Simulation summary

Task: estimate the binary-encounter-Bethe (BEB) theory on Hartree-Fock orbitals with an ωB97M-V threshold result for gaseous BH(NMe3) (name: hydrido(trimethylamine)boron) (remark: not checked against measurements; a ground state's spin is unsure).
Answer: maximum total EI cross section 13.7 Å² and energy of the electron-impact ionisation cross-section maximum 68 eV

Task: estimate the binary-encounter-Bethe (BEB) theory on Hartree-Fock orbitals with an ωB97M-V threshold result for gaseous SiCl3(NMe2) (name: trichloro(dimethylamino)silane) (remark: not checked against measurements).
Answer: maximum total EI cross section 18.7 Å² and energy of the electron-impact ionisation cross-section maximum 74 eV

Task: estimate the binary-encounter-Bethe (BEB) theory on Hartree-Fock orbitals with an ωB97M-V threshold result for gaseous Ru(EtCp)(CO)2 (name: dicarbonyl(ethylcyclopentadienyl)ruthenium) (remark: not checked against measurements; Hartree-Fock's electronic state may differ from DFT's).
Answer: maximum total EI cross section 25.2 Å² and energy of the electron-impact ionisation cross-section maximum 81 eV

Task: estimate the binary-encounter-Bethe (BEB) theory on Hartree-Fock orbitals with an ωB97M-V threshold result for gaseous HfI2 (name: hafnium diiodide) (remark: not checked against measurements; Hartree-Fock's electronic state may differ from DFT's; spin-contaminated).
Answer: maximum total EI cross section 15.6 Å² and energy of the electron-impact ionisation cross-section maximum 53 eV